Calculated properties

Task: estimate the PBEsol ΔSCF on r²SCAN+rVV10 geometries result for a Mo atom (bonded to 6 C, and to 4 Mo of the surface) of intact adsorbed Mo(C6H6)2 on bare Mo(110) (coverage 0.89 per nm²) (remark: not checked against measurements; partly dissociated, with a bond stretched by over 18%; less sure for a transition metal in a compound).
Answer: XPS chemical shift of Mo 3d5/2 vs. Mo bonded to 12 C in Mo(C₆H₆)₂(g) (adsorbate-free surface work function added) -0.30 eV

Q: What does r²SCAN with semicore states give for an O atom (bonded to 3 Ga at 1.82 to 1.92 Å) in amorphous ternary oxide containing indium and gallium in a mole ratio of 1 to 5 (sample 6, generated by quenching, no defect introduced) (remark: such values missed their lab check; a learned potential made the glass)?
A: The NQCC C_Q for ¹⁷O is 4.07 MHz.

Q: What does PBEsol on r²SCAN geometries give for dissolved Mn in tetragonal MoSi₂ (molybdenum disilicide) [I4/mmm] (Δμi ≤ 0 and vacancy E_f ≥ 0 as the only bounds on the rich limits, no limits from other compounds) (remark: not checked against measurements; may not be converged with the cell's size; this route is in doubt)?
A: The activation energy for interstitial diffusion at equilibrium under Mo-rich conditions, referenced to the most stable site is 5.74 eV and the activation energy for interstitial diffusion at equilibrium under Si-rich conditions, referenced to the most stable site is 7.54 eV.

Q: What does r²SCAN give for a free-standing 4.12 nm thick (001) film of tetragonal NbAs (niobium arsenide) [I4₁md] (28-atomic-layer slab, asymmetrically terminated, topmost layer Nb) (remark: magnetic here, unlike the bulk, perhaps spuriously)?
A: The maximum atomic magnetic moment is 1.22 μ_B, the minimum atomic magnetic moment m_min (negative when opposite to the largest moment) is -0.05 μ_B and the net total of the atom-resolved magnetic moments (28-atom cell) is 1.23 μ_B.

Task: estimate the r²SCAN+rVV10 result for a gain peak (mostly the Ge-H stretch of GeH2 bonded to Ge) in the infrared difference spectrum (after less before, reacting groups only, field normal to the surface, 20 cm-1 line width) of the step Ge2H6(g) → Ge2H5* + H* (at the two atoms of one dimer (bare Si and bare Ge)) on bare silicon (001) surface with a 2×1 reconstruction (2.4 nm² surface cell) (remark: not checked against measurements; the product may have lower forms).
Answer: increase in infrared intensity per cell (equivalent single line of the same height) 6.1 km/mol

Q: What does r²SCAN+rVV10 give for a carbon-on-germanium substitution in triclinic ordered GeSe₀.₂₅S₀.₇₅ [P-1] (ordered alloy, 2i site coordinated by 2 S and 1 Se, mean distance 2.47 Å)?
A: The Bader charge of the C atom in charge state +2 is -0.56 e, the Bader charge of the C atom in charge state +1 is -0.48 e, the Bader charge of the C atom in charge state 0 is -0.58 e, the Bader charge of the C atom in charge state -1 is -0.68 e and the Bader charge of the C atom in charge state -2 is -0.77 e.

Task: estimate the RPBE//rev-vdW-DF2 result for the reaction Si3H8* → SiH3SiH2SiH2* + H* on Si-terminated NbSi2(10-12) precovered with 16.3 F per nm² (1.53 nm² cell) (remark: the layer has a lower arrangement that the search missed; the barrier may be far too high, as the path may not begin at the reactant's lowest pose; the surface itself rearranges; counts from the reactant's rearranged layer; the top may be too high, as its layer is in a higher form than the reactant's; may include a further rebuilding of the surface; it binds differently on the clean surface).
Answer: change in transition-state energy from the clean surface, with both energies relative to the gas 3.18 eV

Task: estimate the ωB97M-V/SMD//B3LYP-D4 result for the aqueous cleavage of the Si-O bond of Si(C(CH3)3)(CH3)2-OSiH3 (a cluster model of a silylated oxide or low-k film) by F⁻ (3 further explicit waters, etchant at 1 mol/L, associative path) (remark: this method missed its lab check).
Answer: activation free energy at 25 °C (largest rise from the reactants or any earlier minimum) 106.1 kJ/mol, log10(k_Eyring/s⁻¹) per bond at 25 °C with 1 mol/L etchant -5.8 and dilute-limit log k at 25 °C (k = second-order Eyring rate constant per bond in M⁻¹ s⁻¹) -5.8

Q: What does PBEsol on rescaled r²SCAN geometries give for a free-standing 1.6 nm thick (110) film of Ta2Si [I4/mcm] (15 atomic layers, both faces Ta-terminated and cut 0.75 Å above the next Si layer) (remark: not checked against measurements)?
A: The energy ΔE above the bulk crystal at T = 0 K with diamond-phase Si as the reservoir for atoms in excess of stoichiometry is 0.265 eV per atom and the surface energy per nominal area at 0 K (excess atoms referenced to diamond-cubic Si) is 2.14 J m⁻².

Task: estimate the HSE result for C on Ga's site with added H near the interface of Si3N4 on the polar faces of GaN (in the GaN, 3.7 Å away from interface 1 with Si₃N₄, gallium face (0001)) (remark: one site in one model; the passivant doesn't stay bonded at the defect; this method missed its lab check).
Answer: C-13 Fermi contact hyperfine constant A_iso of the most spin-polarized atom, charge state +1 220.7 MHz

Q: What does RPBE give for diffusion of the interstitial Cu along the (10-13) twin boundary in WC-type TaN (remark: not checked against measurements)?
A: The migration barrier Em, [1-210] direction is 1.39 eV and the migration barrier Em, [30-3-2] direction is 5.55 eV.

Task: estimate the DD-RSH-CAM result for a hydrogen-on-phosphorus substitution in tetragonal ordered In₀.₅Al₀.₅P [P-4m2] (remark: a charge may not be stable).
Answer: lower end of the stable charge-state range -2 e

Task: estimate the rev-vdW-DF2 result for CH₂CH₂OH adsorbed on a (111) rhodium surface already carrying 1.9 acetylacetonate groups per square nanometer (1.57 nm² cell, acac: acetylacetonate) (remark: this method missed its lab check on clean surfaces).
Answer: formation energy taking CH₄(g), H₂O(g) and H₂(g) as reference states 1.15 eV

Task: estimate the HSE06-D3(BJ) on r²SCAN+rVV10 geometries result for an isolated Cl atom on free-standing graphene containing a 21.8° tilt GB composed of five- and seven-membered rings (remark: r2SCAN+rVV10 missed the one such barrier measured; bonds of the sheet break open; a lower site may be missing; the atom probably desorbs more easily than it passes; partly strain, at r2SCAN+rVV10's lattice constant).
Answer: energy barrier for passing through the sheet from the landing site 8.65 eV

Q: What does PBEsol ΔSCF on r²SCAN+rVV10 geometries give for an N atom (bonded to H and 2 C, and to Hf of the surface) of intact adsorbed HNMe2 on pristine monoclinic HfO₂(001) (at a coverage of 0.95/nm²) (remark: its lab check passed, but had no case like this; the surface is metastable, as it has a lower form)?
A: The N 1s BE (vs. E_vac of the adsorbate-free surface, one-point calibration to experiment) is 405.91 eV.

Task: estimate the r²SCAN result for Te on Ge's site at the Lomer edge dislocation in cubic Ge (germanium) [Fd-3m] (Burgers vector 1/2⟨110⟩, line along ⟨110⟩, glide plane (001), core structure: 5/7 ring, one defect per 16.1 Å of line) (remark: this method missed its lab check in Si; the crystal between the cell's cores is strongly sheared).
Answer: defect–dislocation binding energy for q = +1, positive for attraction 1.11 eV

Task: estimate the GGA-PBEsol result for the band of the Hf-N stretch of N bonded to two C and Hf (mixed with the torsion of CH3 bonded to N; one mode per cell) at the reacting site after the step N-H* + Hf(NMe2)4 → N-Hf(NMe2)3* + HNMe2 on amorphous Si3N4 with 4.3 NH2 and 4.3 NH per nm² (1.2 nm² cell) (remark: not checked against measurements; one small patch, and a learned potential made the glass; the product may have lower forms; less sure, as it couples to atoms that were held; rough, from few k-points).
Answer: per-cell infrared absorption intensity summed over x and y in the surface plane 0.2 km/mol

Q: What does r²SCAN give for vacancy-mediated palladium diffusion in cubic CoSi₂ (cobalt disilicide) [Fm-3m] (starting from Pd_Si + V_Si, lowest-energy pair with Pd moved to the Co site) (remark: not checked against measurements; a structure wasn't relaxed in its final electronic state; an upper bound; activation energies built on it missed their lab check)?
A: The Em in the (010) plane is 1.81 eV, the Em (3D), upper bound is 1.87 eV and the energy of the highest solute–vacancy exchange transition state above the lowest-energy solute–vacancy pair is 1.77 eV.

Q: What does PBEsol on r²SCAN geometries give for a zinc-on-molybdenum substitution in cubic Mo₃Si (trimolybdenum silicide) [Pm-3n] (Δμi ≤ 0 and vacancy E_f ≥ 0 as the only bounds on the rich limits, no limits from other compounds) (remark: not checked against measurements)?
A: The Zn impurity formation energy in the Mo-rich limit, referenced to bulk Zn is 1.93 eV and the Zn impurity formation energy in the Si-rich limit, referenced to bulk Zn is 1.44 eV.

Q: What does r²SCAN with a full core hole give for an O atom (neighbours Zn at 1.94 Å (which has 4 O), Zn at 1.99 Å (4 O), Zn at 2.06 Å (4 O), Zn at 2.07 Å (4 O); 3.94 Å from the defect) at an O vacancy (charge 0; the missing O was bonded to 4 Zn; nearest metals Zn at 1.2 Å, Zn at 1.5 Å, Zn at 2.6 Å, Zn at 3.0 Å and Zn at 3.0 Å) in amorphous ternary oxide containing indium and zinc in a mole ratio of 1 to 3 (remark: such values missed their lab check; a learned potential made the glass; it may ionize in a larger cell; includes a lasting rearrangement of the glass)?
A: The O K-edge NEXAFS onset shift referenced to the same atom without the defect is -0.14 eV and the shift in the center of gravity of the O K-edge absorption relative to the same atom without the defect is -0.11 eV.

Q: What does rev-vdW-DF2 give for the band of the Si-H stretch of SiH bonded to two Cl and Si (one mode per cell) at the reacting site after the step SiH2Cl2(g) → SiHCl2* + H* (at the two atoms of one dimer (bare Si and bare Si)) on clean 2×1-reconstructed Si₀.₅Ge₀.₅(001) surface (2.5 nm² surface cell) (remark: not checked against measurements; the product may have lower forms)?
A: The infrared intensity I⊥ (per cell, field perpendicular to the surface plane) is 0.8 km/mol.

Q: What does DD-PBE0 on HSE06 geometries give for F on O's site next to P on Si's site in ZrSiO4 [I41/amd] (charge +1, spin 1/2, about Cs symmetry, nucleus: Si with 4 O at 1.63 to 1.65 Å, 2.72 Å from the atom with the most spin) (remark: this charge is never the stable one; the isotropic part lacks core polarization)?
A: The isotropic ²⁹Si hyperfine parameter A_iso is 16.6 MHz and the axial spin-dipolar term b of the ²⁹Si A-tensor (A∥ = a_iso + 2b) is -0.98 MHz.

Q: What does rev-vdW-DF2//r²SCAN+rVV10 give for WF₆ adsorbed on AlN(10-10) with one OH on each top Al and one H on each top N (coverage 1.08 per nm², reacted: WOF6 (with O from the surface, on Al)) (remark: not checked against measurements; the surface is metastable, as it has a lower form; other products may be lower)?
A: The reactive adsorption energy from the gas (negative if exothermic) is -1.16 eV.

Q: What does r²SCAN+rVV10 give for Fe_Pd in free-standing monolayer penta-PdSe₂ (remark: not checked against measurements)?
A: The formation energy when neutral (from bcc Fe and fcc Pd) is 0.88 eV.

Task: estimate the transition-state theory with Eckart tunneling on ωB97M-V//ωB97X-D3(BJ) result for the gas-phase protolysis W((CH3)3CN)2(N(CH3)2)2 + N2H4 → W((CH3)3CN)2(N(CH3)2)(NH2NH) + HN(CH3)2 (remark: this method missed its lab check on rates).
Answer: base-10 logarithm of the high-pressure-limit probability of reaction per collision at 100 °C -11.4, base-10 logarithm of the high-pressure-limit probability of reaction per collision at 200 °C -10.5, base-10 logarithm of the high-pressure-limit probability of reaction per collision at 300 °C -9.7 and base-10 logarithm of the high-pressure-limit probability of reaction per collision at 400 °C -9.2

Q: What does PBEsol on r²SCAN+rVV10 geometries give for rock-salt MgO with 2 B on Mg sites and 1 Mg vacancy in a 16-formula-unit supercell (lowest arrangement found, stress-free, space group Fmm2, pseudocubic axes a ≤ b ≤ c) (remark: this method missed its lab check)?
A: The a-axis high-frequency permittivity ε∞ is 3.07, the electronic dielectric constant ε∞ along b is 3.07 and the optical dielectric constant along the c axis is 3.09.

Task: estimate the rev-vdW-DF2//r²SCAN+rVV10 result for the reaction Zr* + 4 F* + 4 SiI4(g) → ZrI4(g) + 4 SiFI3(g) at the added Zr atom (originally bonded to 6 F) on β-ZrF4(100) with one added ZrF4 unit (1.54 nm² cell) (remark: r2SCAN+rVV10 missed its lab check on which materials etch).
Answer: overall energy of reaction per atom etched 0.65 eV

Q: What does DD-PBE0 on HSE06 geometries give for an oxygen-on-phosphorus substitution paired with an indium monovacancy in zinc-blende indium(III) phosphide [F-43m] (charge -1, spin 1/2, about Cs symmetry, nucleus: In with 4 P at 2.55 to 2.57 Å, 2.55 Å from the atom with the most spin)?
A: The spin density integrated over the atom's Voronoi cell is 0.003 electrons.

Task: estimate the HSE result for a zinc-on-aluminum substitution paired with the hydrogen interstitial in alpha-aluminium oxide [R-3c] (charge +1, spin 1/2, about C1 symmetry, nucleus: O with 3 Al at 1.87 to 1.90 Å and 1 Zn at 2.23 Å, 2.63 Å from the atom with the most spin).
Answer: smallest-magnitude principal value of the ¹⁷O hyperfine tensor 0.00 MHz, oxygen-17 hyperfine interaction tensor eigenvalue with the middle absolute value -0.21 MHz, largest-magnitude principal value of the ¹⁷O hyperfine tensor -19.7 MHz and A_iso^core(¹⁷O) 5.21 MHz

Q: What does optB88-vdW on rev-vdW-DF2 geometries give for an ordered monolayer of the carboxylic acid C8H8O2 (R-COOH → RCOO* + ½ H2, R = benzyl) on bare Ta(110) substrate (remark: this kind of calculation missed its lab check; at one density or more, a carboxylate has bent over, and binds through its carbon too)?
A: The molecular areal density of lowest energy per molecule (candidates 3.72, 4.35 and 5.21) is 3.72 molecules/nm².

Q: What does HISS give for interstitial hydrogen close to the interface of a HfO₂/SiO₂ bilayer on (001)-oriented Si₀.₇₅Ge₀.₂₅ biaxially strained to the Si lattice constant (3.7 Å into the Si0.75Ge0.25 from interface 1, the upper (001) face of Si0.75Ge0.25 against SiO2, bonded to 2 Si at charge +1, bonded to 1 Si at charge -1) (remark: one site in one model; the same calculation in HSE06 missed its lab check)?
A: The trap energy ET − EV for the +1/0 transition, with respect to the Si₀.₇₅Ge₀.₂₅ valence band is 0.75 eV and the trap energy ET − EV for the 0/-1 transition, with respect to the Si₀.₇₅Ge₀.₂₅ valence band is 0.84 eV.

Q: What does HSE06 on r²SCAN geometries give for a Ga atom (bonded to 4 O; 3.29 Å from the defect) at an O vacancy with one H 2.6 Å away (charge -1; as H on metal; the missing O was bonded to 3 In; the metals nearest to the vacant site are In at 1.6 Å, In at 2.2 Å, In at 2.5 Å, In at 2.8 Å and Ga at 3.0 Å) in amorphous In-Ga oxide (In:Ga = 3:1) (remark: such values missed their lab check; a learned potential made the glass; it may ionize in a larger cell; metals trap two of the electrons, and in HSE06 such forms are almost never as stable as charge +1)?
A: The ⁷¹Ga QCC (C_Q) is 17.8 MHz.